| Formula | Symmetry | System | Functional | Remark | Isotropic part of the zinc-67 hyperfine coupling [MHz] | ⁶⁷Zn dipolar hyperfine coupling T (A∥ = a_iso + 2T) [MHz] |
|---|---|---|---|---|---|---|
| ZnO | - | Va_Zn-Cu_Zn complex, charge 0, spin 3/2, about C1 symmetry, nucleus: Zn with 4 O at 1.94 to 2.01 Å, 4.57 Å from the atom with the most spin | r2SCAN on HSE06 geometries | another electronic state than HSE06's; sensitive to the k-mesh; the isotropic part lacks core polarization | -6.25 | -0.63 |
| InGaZnO4 | P2/m | Ga on Zn's site next to Zn on Ga's site, Ga and Zn ordered in rows, charge +1, spin 1/2, about C1 symmetry, nucleus: Zn with 4 O at 1.93 to 2.05 Å, part of the defect, 2.49 Å from the atom with the most spin | HSE06 | the isotropic part lacks core polarization | -24.6 | 2.31 |